DFT results

Compound  Symmetry  System  Method  Remark  Result
Ge4Se3S  P-1  interstitial Zn, an ordered alloy  DFT-HSE06  a further charge may be stable; a lower state may be missing; this method missed its lab check  highest stable charge 2 e; lowest stable charge 0.00 e
3R-MoS2  R3m  Ce on Mo's site  DFT-HSE06  a lower state may be missing; a further charge may be stable; not checked against measurements  highest stable charge 0.00 e
ordered inverse spinel SnZn₂O₄  P4₁22, no. 91  substitutional Al impurity at the Sn site  DD-RSH-CAM  this method missed its lab check  highest stable charge 1 e; lowest stable charge -1 e
hexagonal La₂O₃  P3̄m1, no. 164  substitutional Ga impurity at the La site  DD-RSH-CAM  -  highest stable charge 3 e; lowest stable charge -2 e
2H-MoTe₂  P6₃/mmc, no. 194  interstitial Au atom  DD-RSH-CAM  a lower state may be missing; this method missed its lab check  highest stable charge 1 e; lowest stable charge -1 e
wurtzite CdSe  P63mc  Nb on Cd's site  r2SCAN+rVV10 with HSE06 band edges  a charge may not be stable; a further charge may be stable  highest stable charge 3 e
ordered Hf₀.₅Zr₀.₅O₂  P1̄, no. 2  substitutional Gd impurity at the Hf site, an ordered alloy  DFT-HSE06  not checked against measurements  highest stable charge 1 e; lowest stable charge -1 e
rock-salt PbSe  -  substitutional Mo impurity at the Pb site  r2SCAN+rVV10 with HSE06 band edges  a charge may not be stable; a further charge may be stable; this method missed its lab check  highest stable charge 2 e
ordered Sc₀.₁₂₅Al₀.₈₇₅N  Cm, no. 8  substitutional Pt impurity at the Sc site, an ordered alloy  r2SCAN with HSE06 band edges  the carriers may be the host's own; a charge may not be stable; a further charge may be stable  highest stable charge 3 e
PbZrO3  Pbam  Gd on Pb's site, on the 4h site with 8 O neighbours at a mean 2.73 Å  DFT-HSE06  the carriers may be the host's own; this method missed its lab check  highest stable charge 1 e
luzonite Ga₀.₇₅Al₀.₂₅As  -  interstitial Cu atom, an ordered alloy  DD-RSH-CAM  a lower state may be missing; this method missed its lab check  highest stable charge 1 e
corundum (Al₂O₃)  -  substitutional C impurity at the O site  DD-RSH-CAM  the carriers may be the host's own; a charge may not be stable  highest stable charge 6 e
ordered AlSb₀.₁₂₅As₀.₈₇₅  F4̄3m, no. 216  interstitial Au atom, an ordered alloy  DD-RSH-CAM  a lower state may be missing; a further charge may be stable; this method missed its lab check  highest stable charge 1 e; lowest stable charge -1 e
ordered AlSb₀.₇₅As₀.₂₅  P4̄3m, no. 215  substitutional Hf impurity at the Al site, an ordered alloy  DD-RSH-CAM  a further charge may be stable; this method missed its lab check  highest stable charge 1 e; lowest stable charge 0.00 e
orthorhombic Sb₂Se₃  Pnma, no. 62  substitutional Br impurity at the Se site, on the 4c site with 3 Sb neighbours at a mean 2.76 Å  r2SCAN+rVV10 with HSE06 band edges  a lower state may be missing; this method missed its lab check  highest stable charge 1 e; lowest stable charge -1 e
cristobalite-like GeSe₂  I4̄2d, no. 122  substitutional Sc impurity at the Ge site  DD-RSH-CAM  this method missed its lab check  highest stable charge 1 e; lowest stable charge -1 e